LDA gives Rb2AgTlI4 [P2/m] a mean electron effective mass of 0.34 m_e.

PET-OMat-S+D3(BJ) (machine-learned potential) predicts that Zr2PbGeS6Se2 [Cm] (at 4.5 GPa) (remark: without LO-TO splitting) has a highest zone-center phonon frequency of 505 cm-1.